Computed values

* intermetallic Ti2ZrRh (space group P4/mmm, no. 123): DFT (PBEsol) bulk modulus K 138 GPa
* intermetallic Ir2In3 (space group P-3m1, no. 164): HSE06 hybrid DFT bulk modulus K 151 GPa
* ZnRh2Pt (space group I4/mmm): DFT (PBEsol) bulk modulus K 244 GPa
* strontium nickel gold phosphide (Sr2NiAuP2) (space group P-6m2, no. 187): DFT (PBEsol) bulk modulus K 79 GPa
* potassium silver bismuth phosphide (K3Ag3BiP) (space group R3m, no. 160): SevenNet-0 (machine-learned potential) bulk modulus K 16 GPa
* Nb4SiGeC2 (space group P-6m2): PET-OMat-S (machine-learned potential) bulk modulus K 194 GPa
* KGdPo2 (space group P63/mmc, no. 194): DFT (PBEsol) bulk modulus K 26 GPa
* Ti2NbGe2Si4 (space group C222, no. 21): MACE-MPA-0 (machine-learned potential) bulk modulus K 174 GPa
* intermetallic Nb6Mn4AgPd (space group I4/mmm, no. 139): DFT (PBEsol) bulk modulus K 206 GPa
* ZrTiOSe (space group P-6m2, no. 187): DFT (PBEsol) bulk modulus K 157 GPa
* intermetallic WPt4 (space group I4/m, no. 87): PET-OMat-S (machine-learned potential) bulk modulus K 262 GPa
* ZrV3C4 (space group Pm-3m): WC bulk modulus K 281 GPa
* RuNi2Ag (space group R-3m): DFT (PBEsol) bulk modulus K 207 GPa
* Ti3C2P (space group P63/mmc, no. 194): PET-MAD-S 1.6 (machine-learned potential) bulk modulus K 198 GPa
* Na2InLaIBr5 (space group P1, no. 1): PET-MAD-S 1.6 (machine-learned potential) bulk modulus K 15 GPa
* intermetallic La2PtGa (space group P4/mmm, no. 123): DFT (PBEsol) bulk modulus K 73 GPa